formula  method  remark  electron barrier [eV]  hole barrier [eV]
Fm-3m TiC(100) on P4/nmm BaHfN2(001)  r2SCAN+rVV10 with HSE06 band edges  this method failed a lab check: a barrier's change between two metals on one substrate  0.162  1.98
Pt(100) contact on SrO(100)  r2SCAN+rVV10 with HSE06 band edges  this method failed a lab check: a barrier's change between two metals on one substrate  2.73  2.05